Computed values

Crystal	Case	Functional	Remark	Result
non-crystalline In-Ga oxide of metal composition In:Ga = 1:5	Ga atom (neighbours O at 1.81, 1.89 and 1.89 Å; H at 1.59 Å; nearest metal Ga at 3.12 Å; 1.59 Å from the defect) at an O vacancy holding one H (charge +1; as H on metal; the missing O was bonded to 3 Ga; nearest metals Ga at 1.8 Å, Ga at 1.9 Å, Ga at 2.2 Å, Ga at 3.6 Å and Ga at 3.8 Å)	HSE06 on r²SCAN geometries	such values missed their lab check; a learned potential made the glass	⁷¹Ga C_Q -15.5 MHz; EFG asymmetry parameter η 0.22
non-crystalline Ga-Zn oxide of metal composition Ga:Zn = 2:1	Ga atom (bonded to 4 O and 1 H; to 5 O without the defect; 1.90 Å from the defect) at an O vacancy holding one H (charge -1; as H on metal; the missing O was bonded to 2 Ga and 2 Zn; nearest metals Ga at 1.6 Å, Ga at 2.1 Å, Zn at 2.4 Å, Zn at 3.3 Å and Zn at 3.4 Å)	HSE06 on r²SCAN geometries	such values missed their lab check; a learned potential made the glass; metals trap two of the electrons; includes a lasting rearrangement of the glass	⁷¹Ga C_Q -24.1 MHz
amorphous phase of In-Ga-Zn-O with 1:4:1 cation stoichiometry	Ga atom (bonded to 5 O at 1.86 to 2.07 Å), defect-free, quenched sample 7	LAK on r²SCAN geometries	such values missed their lab check; a learned potential made the glass	⁷¹Ga C_Q -14.4 MHz
glassy Ga2O3	Ga atom (bonded to 4 O; 3.12 Å from the defect) at an O vacancy (charge +2; the missing O was bonded to 3 Ga; nearest metals Ga at 2.1 Å, Ga at 2.2 Å, Ga at 3.0 Å, Ga at 3.1 Å and Ga at 3.3 Å)	HSE06 on r²SCAN geometries	such values missed their lab check; a learned potential made the glass	⁷¹Ga C_Q -17.3 MHz